Computed values

At the transition-state theory on rev-vdW-DF2//r2SCAN+rVV10 level, the reaction Ru(EtCp)2 → C14H17Ru* + H* (by C-H scission, with the H going to the surface's O; Ru(EtCp)2 = bis(ethylcyclopentadienyl)ruthenium) at a full inhibitor layer of (dimethylamino)trimethylsilane (bound by SiMe3(NMe2) → SiC3H9* + C2H6N*; 1.1 per nm²) on O-precovered Ru(0001) (θ = 0.25 ML, hcp hollows, 2×2 structure) (1.76 nm² surface unit cell, gas-phase pressure of 10 Pa) (remark: not checked against measurements; from a constrained structure, not a true saddle; the inhibitors move aside, over an unknown barrier; with estimated vibrations) shows a common logarithm of the forward reaction rate coefficient (per second, from the adsorbed state) at 250 °C of -7.6.

At the transition-state theory on r2SCAN+rVV10 level, the reaction HfCl4 → HfCl3* + Cl* at a full inhibitor layer of butanethiol (bound by BuSH → C4H9S* + ½ H2; 6.1 per nm²) on clean W(110) (1.48 nm² surface unit cell, gas-phase pressure of 10 Pa) (remark: not checked against measurements; from a constrained structure, not a true saddle; the final products' energy is unknown; the top may be a constrained point on the way into the layer; with estimated vibrations) shows a log10 of the site-normalised net rate (s⁻¹) at 150 °C, parallel reactions not considered of -42.5, a log10 of the site-normalised net rate (s⁻¹) at 250 °C, parallel reactions not considered of -34.6 and a log10 of the site-normalised net rate (s⁻¹) at 350 °C, parallel reactions not considered of -29.2.

At the transition-state theory on r2SCAN+rVV10 level, the reaction Ru(tmm)(CO)3 → Ru(tmm)(CO)2* + CO (Ru(tmm)(CO)3 = tricarbonyl(trimethylenemethane)ruthenium) at a full inhibitor layer of aniline (bound by aniline → C6H6N* + H*; 2.7 per nm²), less one molecule per cell, on amorphous Al2O3 with no terminating surface groups (1.11 nm² surface unit cell, gas-phase pressure of 10 Pa) (remark: not checked against measurements; an unconfirmed saddle; one patch of a glass that a learned potential made; with estimated vibrations) shows an Arrhenius activation energy for reaction from the adsorbed state (250 °C) of 2.04 eV, a lg(A/s⁻¹) for the forward reaction of the adsorbed reactant, T = 250 °C of 14.2, a common logarithm of the forward reaction rate coefficient (per second, from the adsorbed state) at 250 °C of -5.5, a log10 of the rate constant of the reverse reaction in s⁻¹ at 250 °C of 11.7 and a lg of the reactive collision probability at the surface at 250 °C of -14.6.

At the transition-state theory on rev-vdW-DF2//r2SCAN+rVV10 level, diethylzinc adsorbed on a full inhibitor layer of (dimethylamino)trimethylsilane (bound by SiMe3(NMe2) + H* → SiC3H9* + C2H7N; 2.5 per nm²) on amorphous HfO2 surface bearing 6.7 OH groups per nm² (1.19 nm² surface unit cell) (remark: not checked against measurements; one patch of a glass that a learned potential made; with estimated vibrations) shows a common logarithm of k_des in s⁻¹ for the molecularly adsorbed species leaving intact at 150 °C of 12.8.

According to transition-state theory on optB88-vdW//r2SCAN+rVV10, the reaction NiCp2 → Ni(C5H5)* + C5H5* (NiCp2 = bis(cyclopentadienyl)nickel) at a full inhibitor layer of butanethiol (bound by BuSH → C4H9S* + ½ H2; 5.6 per nm²), less one molecule per cell, on clean TiN(100) (1.78 nm² surface unit cell, gas-phase pressure of 10 Pa) (remark: not checked against measurements; from a constrained structure, not a true saddle; the final products' energy is unknown; the inhibitors move aside, over an unknown barrier; the reference layer relaxed to a lower form; with estimated vibrations) has a log10 of the site-normalised net rate (s⁻¹) at 150 °C, parallel reactions not considered of -44.0, a log10 of the site-normalised net rate (s⁻¹) at 250 °C, parallel reactions not considered of -35.6 and a log10 of the site-normalised net rate (s⁻¹) at 350 °C, parallel reactions not considered of -29.8.

According to optB88-vdW//r2SCAN+rVV10, the reaction Ru(acac)2(CO)2 → Ru(acac)(CO)2* + acac* (opening one of the surface's Si-Si bonds; Ru(acac)2(CO)2 = bis(acetylacetonato)dicarbonylruthenium) on 2×1-reconstructed Si(100) with both atoms of each dimer terminated by one H apiece (2.36 nm² surface unit cell) (remark: not checked against measurements; other bonds change too) has a reaction energy to the adsorbed products, relative to the separated reactants of 0.11 eV.

According to rev-vdW-DF2//r2SCAN+rVV10, the reaction HfCp(OMe)3 → Hf(OMe)3* + C5H5* (HfCp(OMe)3 = (cyclopentadienyl)trimethoxohafnium) at a full inhibitor layer of aniline (bound by aniline → C6H6N* + ½ H2; 5.4 per nm²), less one molecule per cell, on clean Cu(111) (1.48 nm² surface unit cell) (remark: not checked against measurements) has a reaction energy to the adsorbed products, relative to the separated reactants of 0.84 eV.

According to rev-vdW-DF2//r2SCAN+rVV10, the reaction Mo(NMe2)2(NMe2·H)* + H2 → MoH(NMe2)(NMe2·H)* + HNMe2 on amorphous Ta2O5 with 4.7 OH per nm², carrying the product of O-H* + Mo(NMe2)4 → O-Mo(NMe2)3* + HNMe2 (with further changes of bonds) (1.27 nm² cell) (remark: not checked against measurements; one patch of a glass that a learned potential made; the precursor's own reaction is doubtful; the slab has a lower form) has an activation barrier from the adsorbed state of 1.01 eV, an apparent activation energy relative to the separated reactants of 0.87 eV, a reaction energy to the adsorbed products, relative to the separated reactants of 0.06 eV, a reaction energy to the fully separated products, referenced to the separated reactants of 0.72 eV and a byproduct desorption energy, E_des of 0.66 eV.

At the r2SCAN+rVV10 level, the reaction Ru(EtCp)* + H2 → RuH* + EtCpH on β-Si3N4(0001) with 6.0 OH and 6.0 NH per nm², carrying the product of O-H* + Ru(EtCp)(NC4H4) → O-Ru(EtCp)* + pyrrole (1.50 nm² surface unit cell) (remark: not checked against measurements; other bonds change too; the slab has a lower form) shows a reaction energy to the adsorbed products, relative to the separated reactants of -0.62 eV, a reaction energy to the fully separated products, referenced to the separated reactants of 2.37 eV and a byproduct desorption energy, E_des of 3.00 eV.

According to transition-state theory on rev-vdW-DF2//r2SCAN+rVV10 (no better than guessing on published processes), the initial uptake of tetrakis(tert-butoxo)hafnium with no inhibitor on bare Cu(111) versus 4H-SiC(0001), with one OH on each top Si atom (partial pressure of the precursor: 10 Pa) (remark: this method missed its lab check on sticking probabilities; first steps on ideal surfaces, not a film's selectivity; this approach missed its lab check on selectivity) has a decimal log of the ratio of uptake rates on Cu(111) and on OH-terminated SiC at 150 °C of 5.8.

At the optB88-vdW//r2SCAN+rVV10 level, (tert-butylimido)tris(dimethylamido)tantalum adsorbed on a full inhibitor layer of (dimethylamino)trimethylsilane (bound by SiMe3(NMe2) → SiC5H14N* + ½ H2; 2.0 per nm²) on bare Mo(110) (1.54 nm² cell) (remark: not checked against measurements) shows a molecular ΔE_ads (negative for binding) of -0.93 eV.

At the transition-state theory on rev-vdW-DF2//r2SCAN+rVV10 level, the reaction RuCpEt(CO)2 → Ru(C5H5)Et(CO)* + CO (RuCpEt(CO)2 = dicarbonyl(cyclopentadienyl)(ethyl)ruthenium) on wz-CoO(0001) with 5.7 bridging OH nm⁻², as a model of the native oxide on cobalt (1.40 nm² surface unit cell, gas-phase pressure of 10 Pa) (remark: this method missed its lab check on sticking probabilities; a higher saddle may lie on the way; other bonds change too; this method nearly closes the oxide's gap; with estimated vibrations) shows a log10 of the site-normalised net rate (s⁻¹) at 150 °C, parallel reactions not considered of -14.2, a log10 of the site-normalised net rate (s⁻¹) at 250 °C, parallel reactions not considered of -11.9, a log10 of the site-normalised net rate (s⁻¹) at 350 °C, parallel reactions not considered of -10.3 and a log10 of the site-normalised net rate (s⁻¹) at 450 °C, parallel reactions not considered of -9.1.

According to transition-state theory on optB88-vdW//r2SCAN+rVV10, the reaction Mo(NMe2)3* + H2 → MoH(NMe2)2* + HNMe2 on amorphous MoO3 with 4.1 OH per nm² (a model of molybdenum's native oxide), carrying the product of O-H* + Mo(NMe2)4 → O-Mo(NMe2)3* + HNMe2 (1.46 nm² surface unit cell, gas-phase pressure of 10 Pa) (remark: not checked against measurements; a spin crossing wasn't calculated; its electronic state is in doubt; one patch of a glass that a learned potential made; the precursor's own reaction is doubtful) has a log10 of the rate constant of the reverse reaction in s⁻¹ at 250 °C of 4.6 and a lg of the reactive collision probability at the surface at 250 °C of -12.4.

At the optB88-vdW//r2SCAN+rVV10 level, the reaction Hf(NEtMe)4 → Hf(NEtMe)3* + NEtMe* (opening one of the surface's Si-O bonds; Hf(NEtMe)4 = tetrakis(ethylmethylamido)hafnium) on a-SiO2 with a Si-CH3 coverage of 4.1 nm⁻² (1.45 nm² surface unit cell) (remark: not checked against measurements; may include the release of crowding strain; one patch of a glass that a learned potential made; the slab may have a lower form) shows a reaction energy before product desorption, relative to the separated reactants, with the surface annealed of -0.90 eV.

According to optB88-vdW//r2SCAN+rVV10, the reaction Ru(EtCp)2 → Ru(EtCp)* + EtCp* (Ru(EtCp)2 = bis(ethylcyclopentadienyl)ruthenium) on Co(0001) at full monolayer H* coverage on fcc sites (0.84 nm² surface unit cell) (remark: r2SCAN+rVV10 missed its lab check on barriers; a higher saddle may lie on the way; an unconfirmed saddle) has an apparent activation energy relative to the separated reactants of 0.99 eV.